DFT results

crystal & symmetry & method & n(0) & ε$_{∞}$ & optical constant n at 589 nm & long-wavelength refractive-index anisotropy & Δn(589 nm) & Abbe number \\
\hline
potassium calcium molybdenum fluoride KCaMoF$_{6}$ & P$\bar{3}$1c & r²SCAN+U shifted to the HSE06 gap & 1.46 & 2.13 & 1.47 & 0.029 & 0.031 & 66 \\